PBEsol ΔSCF on r²SCAN+rVV10 geometries predicts that a C atom (in C3H9Si; bonded to 3 H and Si; one of 3 alike) of reacted SiMe3Cl (split into C3H9Si (on O) and Cl (on La)) on hydroxylated hexagonal La2O3(0001), with 10.0 OH per nm² (coverage 0.83 per nm²) (remark: not checked against measurements; one of several forms of this termination; the surface is metastable, as it has a lower form; other products may be lower; a little less sure, as it converged slowly) has a shift of the carbon 1s binding energy from that of carbon bonded to 3 H and one Si in trimethylsilyl chloride vapour of -2.37 eV. r²SCAN ΔSCF on r²SCAN+rVV10 geometries gives a C atom (bonded to 2 H, O and C) of intact adsorbed EtOH on bare alpha-Al2O3 (1-102) (at a coverage of 0.82/nm²) (remark: not checked against measurements) a ΔEB(C 1s) relative to gas-phase ethanol (C bonded to 2 H, O and C) of 0.04 eV, an initial-state part of the C 1s shift (relative to C bonded to 2 H, O and C in gaseous EtOH) of 1.15 eV and a final-state (screening) part of the C 1s shift (relative to C bonded to 2 H, O and C in gaseous EtOH) of -1.11 eV. RPBE ΔSCF on r²SCAN+rVV10 geometries predicts that a C atom (bonded to 2 C and F, and to W of the surface; one of 2 alike) of intact adsorbed hexafluorobutadiene on bare W(110) surface (at a coverage of 0.88/nm²) (remark: not checked against measurements; at best metastable, as a reacted form is lower) has a core-level C 1s binding-energy shift (relative to C bonded to 2 C and F in gaseous C4F6, after adding the adsorbate-free surface's work function) of -3.31 eV. PBEsol ΔSCF on r²SCAN+rVV10 geometries gives a C atom (in C2H6N; bonded to 3 H and N; one of 2 alike) of the adsorbed product of the step ZrCp(NMe2)3 → Zr(C5H5)(NMe2)2* + NMe2* on bare wurtzite ZnO(10-10) (coverage 0.75 per nm²) (remark: not checked against measurements; the product may have lower forms) a C 1s CLS w.r.t. C coordinated to 3 H and 1 N in the free CpZr(NMe2)3 molecule of -0.70 eV. r²SCAN ΔSCF on r²SCAN+rVV10 geometries gives a C atom (in C9H24HfN3; bonded to 3 H and N; one of 3 alike) of the adsorbed product of the step Si-H* + Hf(NEtMe)4 → Si-Hf(NEtMe)3* + HNEtMe on H–Si(111) (one Si–H bond per top-layer atom) (at a coverage of 0.87/nm²) (remark: not checked against measurements; the product may have lower forms) a C 1s CLS referenced to C bonded to 3 H and N in free Hf(NMeEt)4, average of 4 like atoms of -0.14 eV, an initial-state effect on the C 1s CLBE shift, referenced to C bonded to 3 H and N in Hf(NEtMe)4 vapor, mean over 4 such atoms of 1.10 eV and a ΔBE_final(C 1s) vs. gas-phase TEMAHf, C with 3 H and N neighbours, mean over 4 such atoms of -1.24 eV. r²SCAN ΔSCF on HSE06 geometries gives a C atom (bonded to 1 H at 1.10 Å and 3 Si at 1.81 to 1.84 Å; bonded to the added H; 0.7 Å into the 4H-SiC from the interface) at interstitial H (charge -1; 1.7 Å into the 4H-SiC from the interface) in a stack of SiO2 on 4H-SiC(1-100) (remark: atoms' shifts narrowly missed their lab check; one small model of the interface) a C 1s core-level shift relative to the same atom in the defect-free structure of -2.39 eV. RPBE ΔSCF on r²SCAN+rVV10 geometries predicts that a C atom (bonded to H, 2 C and Ru; one of 4 alike) of intact adsorbed Ru(EtCp)2 on bare Rh(111) surface (at a coverage of 1.01/nm²) (remark: not checked against measurements; partly dissociated, with a bond stretched by over 18%) has a core-level C 1s binding-energy shift (relative to C bonded to H, 2 C and Ru in gaseous Ru(EtCp)2, a mean over 4 such atoms, after adding the adsorbate-free surface's work function) of -0.14 eV. PBEsol ΔSCF on r²SCAN+rVV10 geometries gives a C atom (bonded to H, C and 2 Co, and to 3 Mo of the surface) of intact adsorbed dicobalt hexacarbonyl tert-butylacetylene on bare Mo(110) surface (at a coverage of 0.65/nm²) (remark: not checked against measurements; partly dissociated, with a bond stretched by over 18%) a core-level C 1s binding-energy shift (relative to C bonded to H, C and 2 Co in gaseous CCTBA, after adding the adsorbate-free surface's work function) of -1.10 eV. r²SCAN ΔSCF on r²SCAN+rVV10 geometries gives a C atom (in C13H17O4Zr; bonded to 3 H and O) of the adsorbed product of the step O-Zr(MeCp)2(OMe)* + O3 → O-Zr(MeCp)(OMe)(MeCpO3)* (earlier: Zr(MeCp)2Me(OMe) binds at O-H and loses Me as CH4) on SiO2(101) (α-cristobalite, single SiOH: 4.9 nm⁻²) (at a coverage of 0.61/nm²) (remark: not checked against measurements; the product may have lower forms) a core-level C 1s binding-energy shift (relative to C bonded to 3 H and O in gaseous Zr(MeCp)2Me(OMe)) of 0.66 eV, an initial-state part of the C 1s shift (relative to C bonded to 3 H and O in gaseous Zr(MeCp)2Me(OMe)) of 1.25 eV and a final-state (screening) part of the C 1s shift (relative to C bonded to 3 H and O in gaseous Zr(MeCp)2Me(OMe)) of -0.59 eV. HSE06 ΔSCF on r²SCAN+rVV10 geometries gives a C atom (bonded to H, O and 2 C) of intact adsorbed iPrOH on pristine (010) facet of β-phase Ga2O3 (at a coverage of 0.73/nm²) (remark: not checked against measurements; the surface is metastable, as it has a lower form) a shift in C 1s binding energy relative to the C with H, O and 2 C neighbours in gaseous iPrOH of 0.42 eV. HSE06 ΔSCF on r²SCAN+rVV10 geometries predicts that a C atom (bonded to 2 H and 2 C; one of 2 alike) of intact adsorbed butanal on hydroxylated monoclinic ZrO2(-111), with 4.5 bridging OH per nm² (coverage 0.75 per nm²) (remark: not checked against measurements; a bond of the surface opens) has a core-level C 1s binding-energy shift (relative to C bonded to 2 H and 2 C in gaseous butanal, a mean over 2 such atoms) of -1.32 eV. r²SCAN ΔSCF on r²SCAN+rVV10 geometries gives a C atom (bonded to 3 H and Si; one of 3 alike) of intact adsorbed SiMe3(OH) on pristine CoSi2(111) terminated by a complete Si–Co–Si triple layer (at a coverage of 0.91/nm²) (remark: not checked against measurements; the hole is probably overscreened in this small cell) a core-level C 1s binding-energy shift (relative to C bonded to 3 H and Si in gaseous SiMe3(OH), after adding the adsorbate-free surface's work function) of 0.00 eV. HSE06 ΔSCF on r²SCAN+rVV10 geometries predicts that a C atom (in CO2; bonded to 2 O, and to N of the surface) of reacted CO2 (turned into CH2NO2 (with NH2 from the slab, on Al)) on NH2-terminated AlN(0001) with NH3 replacing NH2 on one in four of the top Al atoms (at a coverage of 1.00/nm²) (remark: not checked against measurements; the slab has an unscreened polarization field; other products may be lower; less sure, as electrons probably drifted into a level that the hole pulls down) has a C 1s binding energy shift relative to C bonded to 2 O in gas-phase CO2 of -4.20 eV. PBEsol ΔSCF on r²SCAN+rVV10 geometries gives a C atom (bonded to H and 2 C; one of 2 alike) of intact adsorbed aniline on clean 4H-SiC (11-20) (at a coverage of 0.93/nm²) (remark: not checked against measurements) a carbon 1s core-level binding-energy shift relative to C bonded to H and 2 C in gaseous aniline, a mean over 2 such atoms of -0.25 eV. PBEsol ΔSCF on r²SCAN+rVV10 geometries gives a C atom (in C2H5; bonded to 3 H and C) of reacted C2H6 (split into C2H5 (on Si) and H (on N)) on pristine (0001) facet of β-phase Si3N4 (at a coverage of 0.67/nm²) (remark: not checked against measurements; the surface is metastable, as it has a lower form; other products may be lower) a ΔBE(C 1s) vs. C bonded to 3 H and C in C2H6(g) of -0.81 eV. r²SCAN ΔSCF on r²SCAN+rVV10 geometries gives a C atom (bonded to 4 C; C-C 1.52 to 1.55 Å) of intact adsorbed 2,2,6,6-tetramethyl-3,5-heptanedione (enol) on bare Ru(0001) surface (at a coverage of 0.63/nm²) (remark: not checked against measurements) a core-level C 1s binding-energy shift (relative to C bonded to 4 C in gaseous Hthd, 1.53, 1.53, 1.54 and 1.54 Å from its heavy neighbours, after adding the adsorbate-free surface's work function) of -0.81 eV, an initial-state part of the C 1s shift (relative to C bonded to 4 C in gaseous Hthd, 1.53, 1.53, 1.54 and 1.54 Å from its heavy neighbours, after adding the adsorbate-free surface's work function) of 1.15 eV and a final-state (screening) part of the C 1s shift (relative to C bonded to 4 C in gaseous Hthd, 1.53, 1.53, 1.54 and 1.54 Å from its heavy neighbours, after adding the adsorbate-free surface's work function) of -1.96 eV. r²SCAN ΔSCF on r²SCAN+rVV10 geometries gives a C atom (in C16H40N4Ta; bonded to 2 H, N and C; one of 6 alike) of reacted Ta(NtBu)(NEt2)3 (turned into C16H40N4Ta (with H from the slab, on O)) on hydroxyl-covered monoclinic HfO2(-111) with OH densities of 2.3 nm⁻² (terminal) and 2.3 nm⁻² (bridging) (at a coverage of 0.57/nm²) (remark: not checked against measurements; other products may be lower) a core-level C 1s binding-energy shift (relative to C bonded to 2 H, N and C in gaseous Ta(NtBu)(NEt2)3, a mean over 6 such atoms) of -0.49 eV, an initial-state part of the C 1s shift (relative to C bonded to 2 H, N and C in gaseous Ta(NtBu)(NEt2)3, a mean over 6 such atoms) of 0.45 eV and a final-state (screening) part of the C 1s shift (relative to C bonded to 2 H, N and C in gaseous Ta(NtBu)(NEt2)3, a mean over 6 such atoms) of -0.94 eV. PBEsol ΔSCF on r²SCAN+rVV10 geometries predicts that a C atom (in a molecule with no bond to the surface; bonded to H and 2 C; one of 6 alike) of intact adsorbed benzene on bare Cu(111) (coverage 1.14 per nm²) (remark: not checked against measurements; a charge-transfer final state, so the main line may lie higher) has a core-level C 1s binding-energy shift (relative to C bonded to H and 2 C in gaseous C6H6, after adding the adsorbate-free surface's work function) of -1.05 eV. r²SCAN ΔSCF on r²SCAN+rVV10 geometries gives a C atom (bonded to H and 2 C, and to Cu of the surface) of intact adsorbed hexafluoroacetylacetone (enol) on bare Cu2O(111) (coverage 0.81 per nm²) (remark: not checked against measurements; another termination may be more stable; the surface is metastable, as it has a lower form; includes a rearrangement of the slab; at best metastable, as a reacted form is lower) a shift in carbon 1s binding energy from that of carbon bonded to hydrogen and 2 carbon atoms in hexafluoroacetylacetone vapour of -2.18 eV, an initial-state part of the C 1s shift (relative to C bonded to H and 2 C in gaseous Hhfac) of -0.26 eV and a final-state (screening) part of the C 1s shift (relative to C bonded to H and 2 C in gaseous Hhfac) of -1.92 eV. RPBE ΔSCF on r²SCAN+rVV10 geometries gives a C atom (bonded to 2 H and C, and to 2 Co of the surface) of intact adsorbed AlEt3 on bare Co(0001) surface (at a coverage of 1.19/nm²) (remark: not checked against measurements; partly dissociated, with a bond stretched by over 18%; at best metastable, as a reacted form is lower) a core-level C 1s binding-energy shift (relative to C bonded to 2 H, C and Al in gaseous AlEt3, after adding the adsorbate-free surface's work function) of -0.36 eV. PBEsol ΔSCF on r²SCAN+rVV10 geometries predicts that a C atom (in C8H13Pt; bonded to 3 H and Pt; C-Pt 2.01 Å) of reacted Pt(MeCp)Me3 (split into C8H13Pt (on Ge and Si) and CH3 (on Si)) on adsorbate-free (100) surface of Si0.5Ge0.5 with p(2×2)-ordered tilted dimers (at a coverage of 0.82/nm²) (remark: not checked against measurements; one random arrangement of the alloy; other products may be lower; less sure, as electrons probably drifted into a level that the hole pulls down) has a core-level C 1s binding-energy shift (relative to C bonded to 3 H and Pt in gaseous Pt(MeCp)Me3) of -0.04 eV. PBEsol ΔSCF on r²SCAN+rVV10 geometries predicts that a C atom (in C9H24N3Zr; bonded to 2 H, N and C; C-N 1.45 Å, C-C 1.53 Å; one of 2 alike) of the adsorbed product of the step Zr(NEtMe)4 → Zr(NEtMe)3* + NEtMe* on bare TiN(100) (coverage 0.86 per nm²) (remark: not checked against measurements; the product may have lower forms; the hole is probably overscreened in this small cell) has a core-level C 1s binding-energy shift (relative to C bonded to 2 H, N and C in gaseous Zr(NEtMe)4, after adding the adsorbate-free surface's work function) of -1.44 eV. r²SCAN ΔSCF on r²SCAN+rVV10 geometries gives a C atom (in C7H9Ru; bonded to 3 H and C) of the adsorbed product of the step Ru(EtCp)2 → Ru(EtCp)* + EtCp* on (2×2) phase of fcc-site O on Ir(111) at 1/4 ML coverage (at a coverage of 0.98/nm²) (remark: not checked against measurements; the product may have lower forms) a core-level C 1s binding-energy shift (relative to C bonded to 3 H and C in gaseous Ru(EtCp)2, after adding the adsorbate-free surface's work function) of 0.12 eV, an initial-state part of the C 1s shift (relative to C bonded to 3 H and C in gaseous Ru(EtCp)2, after adding the adsorbate-free surface's work function) of 1.68 eV and a final-state (screening) part of the C 1s shift (relative to C bonded to 3 H and C in gaseous Ru(EtCp)2, after adding the adsorbate-free surface's work function) of -1.56 eV. HSE06 ΔSCF on r²SCAN+rVV10 geometries gives a C atom (in C2H6Ga; bonded to 3 H and Ga; one of 2 alike) of reacted GaMe3 (split into C2H6Ga (on As) and CH3 (on Ga)) on pristine In0.5Ga0.5As(110) (at a coverage of 0.69/nm²) (remark: not checked against measurements; the alloy is an ordered stand-in; other products may be lower) a C 1s CLS (ref.: C bonded to 3 H and Ga in GaMe3 gas) of -0.89 eV.